When one Xe atom in organosilicate glass (SiCOH) with two methyl groups to three Si (modelled as Si27C18O45H54) (at one cell's bottleneck, centred 1.74 Å from the nearest atom of the undisturbed glass, closest contact Xe to H 2.88 Å, at the transition state) is calculated with r2SCAN+rVV10 (remark: the glass is a bond-switching model; the top is approximate, as no saddle converged), the harmonic vibrational frequency of the guest's highest mode with the glass atoms frozen is 70 cm-1 and the harmonic vibrational frequency of the guest's 2nd highest mode with the glass atoms frozen is 60 cm-1.